HSE06-D3(BJ)//r²SCAN+rVV10 run on clean (0001) facet of α-Al2O3, reaction Al* + 3 HCl(g) + 2 NH3(g) → Al vacancy holding 3 H + AlCl3(NH3)2(g) at a top Al atom (originally bonded to 3 O), 1.37 nm² supercell (remark: not checked against measurements) finished: overall reaction energy per atom removed = -3.85 eV
HSE run on GaP, vacant phosphorus site (VP), ground-state structure at each charge state q (remark: not checked against measurements) finished: lowest principal value of the elastic dipole (positive if it expands the crystal) (charge -1, Fermi level at the valence band top) = -16.5 eV, middle principal value of the elastic dipole (positive if it expands the crystal) (charge -1, Fermi level at the valence band top) = -16.5 eV, highest principal value of the elastic dipole (positive if it expands the crystal) (charge -1, Fermi level at the valence band top) = -0.8 eV
HSE06 ΔSCF on r²SCAN+rVV10 geometries run on SiO2(101) (α-cristobalite, 4.9 Si–CH3 nm⁻²), C atom (in C4F6; bonded to 2 F and C) of reacted hexafluorobutadiene (turned into C5H3F6 (with CH3 from the slab, on Si)), 0.61 nm⁻² coverage (remark: its lab check passed, but had no case like this; other products may be lower) finished: core-level C 1s binding energy (from the vacuum level of the adsorbate-free surface, calibrated to one measured line) = 294.73 eV
HSE run on monoclinic HfO2 (P2_1/c), vacant oxygen site neighboring an indium-for-hafnium substitution (VO–InHf), on O bonded to 3 Hf at 2.08 Å on average, magnetization 1 μB per cell at charge 0 and 0 μB per cell at charge -1 (remark: one charge is never the lowest (negative U); one vibration describes it poorly; the host also self-traps holes; such barriers missed their lab check, and real ones can be far lower) finished: classical capture barrier from the configuration-coordinate curves (hole capture at charge -1) = 1.00 eV, Marcus capture barrier (hole capture at charge -1) = 0.53 eV
harmonic transition-state theory on rev-vdW-DF2 run on dissociation of adsorbed SiBr3I into SiBr3* and I* on Si-terminated t-WSi2(112) (tetragonal) (remark: this method missed its lab check on barriers; an adsorbate has partly split) finished: log10 of the forward rate constant in s⁻¹ (200 °C) = 8.6, log10 of the forward rate constant in s⁻¹ (300 °C) = 9.3, log10 of the forward rate constant in s⁻¹ (400 °C) = 9.7
r²SCAN run on N at the Σ3 (110) twist grain boundary in bcc Mo, interstitial, 1.19 solute atoms per nm² finished: shortest N-Mo distance = 2.02 Å, Bader charge of the N solute = -1.55 e, expansion normal to the boundary, relative to the clean one = 0.05 Å
RPBE//r²SCAN+rVV10 run on hydroxylated anatase TiO2(001) with 4.7 terminal OH/nm², reaction O-H* + InMe3 → O-InMe2* + CH4 (first ligand exchange), 1.28 nm² supercell (remark: not checked against measurements) finished: adsorption energy before reaction (negative if bound) = -0.03 eV, reaction energy (from the separated reactants to the separated products, at the best site found) = -1.55 eV
RPBE ΔSCF on r²SCAN+rVV10 geometries run on bare RuAl (110) substrate, Cl atom (bonded to Al and 2 Ru of the surface; one of 2 alike) of reacted SOCl2 (split into OS (on Al and Ru) and 2 × Cl (on Al and Ru)), 1.00 nm⁻² coverage (remark: not checked against measurements; other products may be lower) finished: core-level Cl 2p3/2 binding-energy shift (relative to Cl bonded to S in gaseous SOCl2, after adding the adsorbate-free surface's work function) = -2.86 eV
r²SCAN+rVV10 run on Ru(0001) with a quarter monolayer of atomic oxygen adsorbed at hcp hollows in a (2×2) arrangement, C atom (in C14H17Ru; bonded to 3 H and C) of the adsorbed product of the step Ru(EtCp)2 → C14H17Ru* + H* (Ru(EtCp)2 dissociates at a C-H bond of an ethyl's CH3), 0.99 nm⁻² coverage (remark: the product may have lower forms) finished: shortest bond length C-H = 1.09 Å, longest bond length C-H = 1.10 Å, bond length C-C = 1.52 Å, height above the adsorbate-free surface's top heavy atom = 2.4 Å
r²SCAN + T-matrix and Boltzmann transport run on BN (F-43m), Co on B's site, charge -1, 3 unpaired electrons, no free-carrier scattering, 1e20 defects/cm³, 300 K, relaxation-time approximation (remark: this method missed its lab check on dopants that give free carriers; the defect's scattering is probably a little low; leaves out scattering by the defect's spin or reorientation) finished: phonon frequency (below which 50% of the heat is carried) = 10 THz, phonon mean free path (below which 50% of the heat is carried) = 100 nm
r²SCAN run on Si (Fd-3m), Co on Si's site at the Frank partial of interstitial type, Burgers vector 1/3⟨111⟩, line along ⟨110⟩, fault plane (111), core structure: 5/7 ring, with every atom fourfold, one defect per 15.4 Å of line (remark: this method missed its lab check) finished: binding energy to the dislocation (positive if they attract, Fermi level at mid-gap, charge 0 at the core and -1 in the bulk) = 1.52 eV, binding energy to the dislocation (positive if they attract, charge +1) = 1.50 eV, binding energy to the dislocation (positive if they attract, charge 0) = 1.42 eV, binding energy to the dislocation (positive if they attract, charge -1) = 1.54 eV
r²SCAN+rVV10 on r²SCAN geometries run on interstitial In solute atom in hydrogenated amorphous silicon carbonitride SiCN:H (39% H), averaged over cells with only the lowest-energy site of each counted (remark: not checked against measurements; the glass is a bond-switching model) finished: transition level above valence band (+1/0) = 2.25 eV
ωB97X-D3(BJ) run on gaseous NbO(OMe)2⁻, singlet, anion of: dimethoxooxoniobium finished: zero-point energy = 2.305 eV
r²SCAN ΔSCF on r²SCAN+rVV10 geometries run on (111) surface of iridium with 25% of its fcc hollows occupied by oxygen in a 2×2 superstructure, C atom (bonded to 3 H and C) of intact adsorbed Pt(MeCp)Me3, 0.98 nm⁻² coverage (remark: not checked against measurements) finished: core-level C 1s binding-energy shift (relative to C bonded to 3 H and C in gaseous Pt(MeCp)Me3, after adding the adsorbate-free surface's work function) = 0.01 eV, initial-state part of the C 1s shift (relative to C bonded to 3 H and C in gaseous Pt(MeCp)Me3, after adding the adsorbate-free surface's work function) = 1.41 eV, final-state (screening) part of the C 1s shift (relative to C bonded to 3 H and C in gaseous Pt(MeCp)Me3, after adding the adsorbate-free surface's work function) = -1.40 eV
LAK on r²SCAN geometries run on amorphous InGaZnO4 of low density (5.53 g/cm³), Zn atom (bonded to 4 O; 3.97 Å from the defect) at an O vacancy (charge 0; the missing O was bonded to 1 In, 2 Ga and 1 Zn; nearest metals Zn at 1.5 Å, Ga at 1.7 Å, Ga at 2.3 Å, In at 2.4 Å and Ga at 3.7 Å) (remark: such values missed their lab check; a learned potential made the glass) finished: quadrupole coupling C_Q of ⁶⁷Zn = 24.6 MHz
r²SCAN run on a-In–Ga–Zn–O with cation ratio In:Ga:Zn = 4:2:3, O atom (bonded to 3 In; to 4 In without the defect; 2.87 Å from the defect) at an O vacancy (charge +2; the missing O was bonded to 2 In and 2 Zn; nearest metals In at 2.2 Å, Zn at 2.3 Å, Zn at 2.4 Å, In at 2.5 Å and In at 3.4 Å) (remark: not checked against measurements; a learned potential made the glass; without the cell's charged background, about 0.2 eV higher per unit of positive charge; with the core hole its sign may differ) finished: initial-state O 1s binding-energy shift (relative to its element's mean in the defect-free film) = 0.49 eV, initial-state O 1s binding-energy shift (relative to the same atom without the defect) = -0.11 eV